First-principles data

Q: What does r2SCAN+U give for Li3Ni(CO3)(PO4) [#11]?
A: The per-atom electron population of the occupied Ni(3d) states is 8.2, the occupied Ni 3d band center relative to the valence band maximum is -2.21 eV, the per-atom electron population of the occupied C(2p) states is 1.4, the occupied C 2p band center relative to the valence band maximum is -6.10 eV, the per-atom electron population of the occupied P(3p) states is 1.1 and the occupied P 3p band center relative to the valence band maximum is -5.47 eV.